Calculations on a vanadium interstitial defect next to Au at a substitutional site in diamond cubic Si (Fd-3m, #227) (charge +1, spin 1/2, about C2v symmetry, nucleus: Au with 4 Si at 2.40 to 2.46 Å and 1 V at 2.75 Å, part of the defect, 2.75 Å from the atom with the most spin) with r2SCAN on HSE06 geometries (remark: transition-metal guests' couplings missed their lab check; the ground state is unsure; may be spin-contaminated; rough, as it's sensitive to the k-mesh; the orbital term is left out, and may be large) yield a ¹⁹⁷Au isotropic hyperfine coupling constant of 50.5 MHz and a ¹⁹⁷Au hyperfine anisotropy parameter (A∥ − a_iso)/2 of -11.5 MHz. With r2SCAN on HSE06 geometries, we obtain for substitutional Au on the Mg site (AuMg) in rock-salt MgO (charge +1, spin 1, about Oh symmetry, nucleus: Au with 6 O at 2.17 Å, part of the defect and with the most spin) (remark: transition-metal guests' couplings missed their lab check; the orbital term is left out, and may be large) a ¹⁹⁷Au isotropic hyperfine coupling constant of -132 MHz and a ¹⁹⁷Au hyperfine anisotropy parameter (A∥ − a_iso)/2 of 0.00 MHz.